{"formula": "gas-phase dissociation MoCpMe(CO)3⁻ (rearranged) → MoCp(CO)3 + CH3⁻", "xc": "ωB97M-V//ωB97X-D3(BJ)", "remark": "not checked against measurements", "0 K dissociation energy [eV]": 2.64}
{"formula": "one Mo adatom on unsupported graphene with a double vacancy whose 4 dangling bonds are each capped by one H", "case": "at its deepest site", "xc": "r2SCAN+rVV10", "remark": "a lower state that displaces an atom of the sheet isn't counted", "out-of-plane distance from the center plane of the sheet [angstrom]": 0.76, "Bader charge on the Mo atom [e]": 1.15, "Hirshfeld magnetic moment of Mo [μ_B]": 1.78, "total magnetization [μ_B]": 2, "shortest Mo–H interatomic distance [angstrom]": 1.96, "shortest Mo–C interatomic distance [angstrom]": 2.11}
{"formula": "rutile TiO2", "sg": "P42/mnm", "case": "vacancy of Ti, charge 0, spin 1, about C1 symmetry, nucleus: O with 3 Ti at 1.93 to 2.05 Å, 2.65 Å from the atom with the most spin", "xc": "PBEsol on HSE06 geometries", "remark": "the state is in doubt", "Fermi contact hyperfine coupling a_iso of ¹⁷O [MHz]": -2.41, "anisotropic ¹⁷O hyperfine coupling constant b (A∥ = a + 2b) [MHz]": -2.59, "¹⁷O C_Q [MHz]": 1.22, "spin density integrated over the atom's Voronoi cell [electrons]": 0.029}
{"formula": "Ru (elemental ruthenium)", "sg": "P63/mmc, No. 194", "case": "freestanding NW (wire axis ∥ [2-1-10], D = 1.21 nm), 23 atoms per repeat", "xc": "RPBE on rescaled r2SCAN geometries", "remark": "this method missed its lab check on elements' work functions", "work function Φ [eV]": 4.49}
{"formula": "gaseous Co(SiH3)(CO)⁺", "case": "doublet, cation of: carbonyl(silyl)cobalt", "xc": "ωB97X-D3(BJ)", "Hirshfeld charge of the cobalt atom [e]": 0.35, "Hirshfeld group charge q(silyl) [e]": 0.45, "carbonyl ligand Hirshfeld charge q(CO) [e]": 0.20, "Hirshfeld spin population ρ_spin(Co)": 1.42, "Hirshfeld spin population on the SiH₃ ligand": -0.37, "integrated spin density on the CO ligand (Hirshfeld partitioning)": -0.05}
{"formula": "gaseous ScCl2I", "case": "name: dichloroiodoscandium", "xc": "B2GP-PLYP-D3(BJ)//ωB97X-D3(BJ)", "remark": "not checked against measurements; probably a little low, as the bonds to iodine come out too short", "vertical electron affinity EA_v [eV]": 1.64, "anion vertical detachment energy [eV]": 2.13}
{"formula": "(0001)-oriented wurtzite Al0.67Sc0.33N between shorted (111)-oriented aluminum electrodes", "case": "8 cation planes thick, ordered alloy with zigzag chains of the rarer cation, fcc Al strained to fit the film, abrupt single-domain model, with 1/3 N removed and 1/3 O added for each outermost cation at its top interface, polarized toward the top interface", "xc": "RPBE on r2SCAN+rVV10 geometries", "remark": "not checked against measurements; an electrode reconstructed; an electrode reconstructed in the reference capacitor", "Φ_n(top interface) − Φ_n(stoichiometric top interface) [eV]": -0.65}
{"formula": "amorphous In-Ga-Zn-O (In:Ga:Zn = 2:1:1)", "case": "O atom (bonded to 2 In and 2 Ga; 3.89 Å from the defect) at interstitial H (charge +1; as a hydroxyl; nearest metals In at 2.6 Å, Ga at 2.6 Å, In at 2.7 Å, Ga at 2.8 Å and In at 2.8 Å)", "xc": "HSE06 on r2SCAN geometries", "remark": "such values missed their lab check; a learned potential made the glass", "¹⁷O QCC (C_Q) [MHz]": 2.12}
{"formula": "ScCl3* on Al/Sc-terminated Al3Sc(111) with Sc* preadsorbed at 10.3 nm⁻²", "case": "1.16 nm² cell", "xc": "rev-vdW-DF2", "remark": "it may split as it lands", "shortest bond between an Sc atom of the adsorbate and an Sc atom of the surface [angstrom]": 2.90, "shortest Cl–Sc bond length between adsorbate and surface [angstrom]": 2.48, "Sc–Cl bond length in the adsorbate [angstrom]": 2.49}
{"formula": "NiCl2 (10-14) surface", "case": "reaction Ni(TMEDA)* + 2 Cl* → Ni vacancy + NiCl2(TMEDA)(g) (TMEDA = tetramethylethylenediamine) at a top Ni atom (originally bonded to 5 Cl), 1.44 nm² cell", "xc": "HSE06-D3(BJ)//r2SCAN+rVV10", "remark": "not checked against measurements", "etch product desorption energy [eV]": 2.62}
{"formula": "α-cristobalite SiO2(101) with a surface Si-H density of 4.9 nm⁻²", "case": "reaction Si-H* + MoCl5 → Si-Cl* + MoHCl4, 1.63 nm² cell", "xc": "HSE06-D3(BJ)//r2SCAN+rVV10 with a ωB97M-V cluster correction", "remark": "not checked against measurements", "ΔE, separated reactants → adsorbed products [eV]": -1.11, "reaction energy from the separated reactants to the separated products [eV]": -0.59, "byproduct desorption energy, E_des [eV]": 0.51}
{"formula": "first transition state in the aqueous cleavage of the Si-O bond of Si(CH3)2F-OSiH3 (a cluster model of a low-k organosilicate) by H3PO4", "case": "3 further explicit waters, etchant at 1 mol/L, associative path; at this point: Si-O forms", "xc": "ωB97M-V/SMD//B3LYP-D4", "Wiberg bond order between the central Si and the leaving O": 0.66, "IAO charge on the central Si atom [e]": 1.72, "leaving-oxygen IAO charge [e]": -0.98, "WBI(Si–O, forming)": 0.21}